Simulation summary

ilmenite NiTiO₃
functional: r²SCAN
shear modulus G: 92 GPa
E-modulus: 239 GPa

Ni2HfGe (Fm-3m), (211) surface, no spin
functional: r²SCAN
γ_surf: 1.62 J m⁻²

gamma-Au₅Zn₈
functional: r²SCAN
magnetic moment: 0.00 μB per atom

tetragonal IrZn₄ (110) (#87)
functional: PBEsol
γ_surf: 1.25 J m⁻²

tetragonal CuCd₂GaSe₄ (#121), V_Ga× center
functional: r2SCAN+rVV10
change in total supercell magnetisation on introducing a vacancy: 1.34 μ_B

MgPt5P (P4/mmm)
functional: r²SCAN
K0: 218 GPa

hexagonal RuO₃ (#182), Bᵢ center
functional: r²SCAN
B binding energy (one added atom): 6.89 eV
effective volume of one added boron atom: 5.1 Å³
total magnetic moment of the cell with one extra B atom relative to the pristine cell: 0.00 μ_B

tetragonal Y₂BiO₂ (102) (#139)
functional: r²SCAN
electron work function: 3.60 eV

Ti2Cu (I4/mmm), (001) surface, sites: 1
functional: RPA, on RPBE's structures
E_ads(H) from the RPA: -0.83 eV

monoclinic Nb₃NiSi₃ (001) (#12), ISPIN = 1
functional: PBEsol
γ_surf: 2.17 J m⁻²

tetragonal BaNi₂Ge₂ (#139)
functional: r²SCAN
formation enthalpy: -0.49 eV atom⁻¹

SrAuIn (Pnma)
functional: r²SCAN
ρ: 8.41 g/cm3
formation energy with respect to competing phases: -30 meV/atom
atomisation energy per atom: 3.28 eV atom⁻¹
D(EF): 0.40 per eV per atom